With optB88-vdW, we obtain for Na2CdGe2Se6 (space group Cc) a formation energy from the elements of -0.60 eV/atom.

With optB88-vdW, we obtain for sodium chlorate (NaClO$_3$) (space group P2$_1$3, #198) a cell parameter a of 6.546 Å. In experiments on it, a = 6.576 Å (single crystal, 298.2 K, X-ray diffraction).

Calculations on Pb$_2$VO$_8$Se$_2$Cl (space group P2$_1$, #4) (on the r2SCAN structure) with r²SCANh yield a calculated bandgap of 2.29 eV. Experimentally, Pb2VO8Se2Cl (monoclinic) has a band gap of 2.41 eV.

Calculations on La$_5$Si$_3$ (space group I4/mcm, #140) with revPBE yield a formation energy from the elements of -0.59 eV/atom.

Calculations on kotoite-type nickel orthoborate with r²SCAN+D3 (remark: D3 may have made this false) yield a formation energy from the elements of -1.82 eV/atom.

With LDA, we obtain for palladosilicide (palladium silicide) a net magnetic moment μ of 0.00 μB per atom.

With r²SCAN+D4, we obtain for In$_2$Ba$_2$Se$_5$ (space group Pbca, #61) a calculated smallest direct gap of 1.95 eV.

Calculations on NiCO3 (space group R-3c) with BEEF-vdW, with its ensemble's spread yield a formation energy from the elements of -1.12 eV/atom. When it is measured, the formation enthalpy is -682.2 kJ/mol (298 K).